compound, space group, theory, remark, highest optical phonon frequency at Γ [1/cm]
Cr3P2Ru3, No. 6, PET-OMat-S (machine-learned potential), without LO-TO splitting, 426
MgO6Si2Zn, No. 146, MACE-MPA-0 (machine-learned potential), without LO-TO splitting, 750